Calculated properties

Compound; Symmetry; System; Method; Remark; Result
second transition state in the aqueous cleavage of the Si-O bond of Si(CH2SiH3)(OH)2-OSiH3 (a cluster model of a low-k film or a silane's monolayer) by F⁻; -; "3 further explicit waters, etchant at 1 mol/L, associative path; at this point: Si-O breaks"; ωB97M-V/SMD//B3LYP-D4; -; "Wiberg bond index (WBI) for the Si-O bond to the departing group 0.21; IAO atomic charge at the Si centre 1.84 e; net atomic charge of the leaving O from IAO population analysis -1.03 e"
freestanding (110)-oriented monoclinic HfO2 (P21/c) thin film with a thickness of 8 cation layers; -; with 1 × (O added as a peroxide) on each face per 38 Å² cell; r2SCAN+rVV10; "the same calculation in HSE06 missed its lab check; the k-mesh can miss a band edge"; ionisation potential from the bulk valence band maximum averaged over the two faces 6.62 eV
HfN (hafnium mononitride); Fm-3m; (111) CTB centred on a cation layer; LDA on r2SCAN geometries; not checked against measurements; fault energy per unit area 51.8 mJ/m²
polar orthorhombic (Pca21) Hf0.5Zr0.5O2 with Si on 6.25% of the cation sites; -; (001) film at -2% biaxial strain, one quasi-random Hf15Zr15Si2O64 cell, uniform polarization reversal with oxygen crossing the cation planes, through Pbcm; DFT-LDA; "the same calculation in r2SCAN+rVV10 missed its lab check; real films switch at far lower fields"; "intrinsic coercive field from max. dE/dP along the path, forward switching 21.2 MV/cm; ideal coercive field from the steepest point of the switching energy profile, backward 21.5 MV/cm"
*Mo(NH2)I4 → *Mo(HI)(NH)I3 on β-Mo2N(001) (Mo/N termination); -; -; r2SCAN+rVV10//rev-vdW-DF2; "the same calculation in rev-vdW-DF2 missed its lab check; only an estimate, as no saddle converged"; reaction barrier measured from the adsorbed reactant 1.85 eV
Mo (molybdenum); Im-3m; interstitial sulfur (S_{i}) diffusion, under 1 bar of S2, as if the solution stayed dilute and no compound formed; r2SCAN+rVV10 + harmonic transition-state theory on rescaled r2SCAN geometries and vibrations; "not checked against measurements; the barrier differs much at the rougher settings that chose the path"; "common logarithm of the permeability coefficient in atoms per metre per second at 100 °C -31.4; common logarithm of the permeability coefficient in atoms per metre per second at 400 °C -10.0; common logarithm of the permeability coefficient in atoms per metre per second at 800 °C 0.0"
beta-silicon nitride; -; carbon-for-nitrogen substitution neighboring an oxygen-for-nitrogen substitution, in its lowest form at each charge; DD-r2SCAN; "the pair may not be bound; not checked against measurements"; "lowest of the three principal elastic dipole components, charge +2, Fermi level pinned to the VBM (positive = lattice dilation) -13.3 eV; intermediate principal value of the elastic dipole tensor (positive = expansive) for charge state +2, Fermi level at the VBM 7.2 eV; largest principal elastic dipole component, q = +2, Fermi level referenced to and set at the VBM (positive sign for lattice dilation) 7.2 eV"
RuSi (ruthenium monosilicide); Pm-3m; freestanding NW (wire axis ∥ [100], D = 0.57 nm), 6 atoms per repeat, as Ru3Si3; PBEsol on rescaled r2SCAN geometries; not checked against measurements; "energy ΔE above the bulk crystalline phase (T = 0 K) 1.464 eV/atom; excess energy per unit nominal surface area at 0 K 2.71 J/m^2"
tetragonal P4mm PbTiO3(001) ferroelectric capacitor with Pt(001) electrodes under short-circuit boundary conditions; -; 17 cation planes thick, ending in TiO2, fcc Pt strained to fit the film, abrupt single-domain model, with Zr in place of all the outermost cations at its top interface, polarized away from the top interface, planes counted from the interface that the polarization points away from; r2SCAN+rVV10; not checked against measurements; "mean net Bader charge on the cations of cation layer 1 2.56 e; mean net Bader charge on the cations of cation layer 2 1.36 e; mean net Bader charge on the cations of cation layer 3 2.29 e; mean net Bader charge on the cations of cation layer 4 1.43 e; mean net Bader charge on the cations of cation layer 5 2.29 e; mean net Bader charge on the cations of cation layer 6 1.43 e"
the reaction CH3C(CH2)C(CH3)CH3* → dmbd* + H* on Al-terminated RuAl(100); -; dmbd: 2,3-dimethylbutadiene; optB88-vdW//rev-vdW-DF2; the same calculation in rev-vdW-DF2 missed its lab check; reaction barrier measured from the adsorbed reactant 1.24 eV
single Hf vacancy at the mixed Hf/Si-terminated HfSi(110) surface (FeB type); -; ideal cut; RPBE + transition-state theory with r2SCAN vibrations; "the same calculation in r2SCAN missed its lab check on pure metals' adatoms; another, rearranged cut of this plane is lower; this ideal face wouldn't be stable in equilibrium"; log10 of the defect diffusion coefficient along [001] in cm²/s at 300 °C -31.5
the product complex of the gas-phase protolysis Al(CH3CH(CH3)O)(CH3)2 + HCl → Al(CH3)2Cl + CH3CH(CH3)OH; -; singlet; ωB97X-D3(BJ); -; "molar entropy at 298 K and 1 bar referenced to the isolated reactants -154.5 J/(mol K); Hirshfeld fragment charge (first reactant) 0.08 e"
the Σ13 (431)[-111] symmetric tilt grain boundary in bcc Fe; -; -; RPBE; "the same calculation in r2SCAN missed its lab check; the boundary has opposed moments"; γ_GB 1.410 J/m^2
initially adsorbate-free Cu(111) slab with H added at an areal density of 6.1 nm⁻²; -; recoil ejection of H from the surface, kick along the outward normal to the H atom, which has 3 H-Cu bonds to the surface and is outermost, 0.66 nm² cell at 0 K; r2SCAN+rVV10 on r2SCAN geometries; the same calculation in r2SCAN missed its lab check on differences between elements' cohesive energies; energy to remove a neutral H atom to infinity without relaxation 2.77 eV
bare Ru(0001); -; "reaction [C4H9O3P]H* + HfCp(NMe2)3 → [C4H9O3P]Hf(C5H5)(NMe2)2* + HNMe2 (HfCp(NMe2)3 = (cyclopentadienyl)tris(dimethylamido)hafnium) at a full inhibitor layer of butylphosphonic acid (bound by BuPO3H2 → PC4H10O3* + ½ H2; 5.7 per nm²), less one molecule per cell,, 1.57 nm² cell, gas at 10 Pa"; transition-state theory on r2SCAN+rVV10; "not checked against measurements; an unconfirmed saddle; the reference layer relaxed to a lower form; with estimated vibrations"; "E_a(from adsorbed state, 250 °C) in the Arrhenius rate law 2.08 eV; log10(A / s⁻¹) for the reaction from the adsorbed state at 250 °C 8.4; log10(k/s⁻¹) from the adsorbed state at 250 °C -11.7; log10 of the fraction of impinging molecules that react at 250 °C -25.8"
Ti adlayer on the Si-terminated C54 TiSi2(111) surface; -; 1.36 nm² cell; r2SCAN+rVV10//rev-vdW-DF2; "not checked against measurements; the surface itself rearranges; at best metastable in rev-vdW-DF2; lies above a mixture of thinner and denser layers in rev-vdW-DF2; may be far too high, as forms that rebuild the surface were set aside"; ΔE_f per adsorbate at 8.8 nm^-2 vs. Ti(s), mean -0.06 eV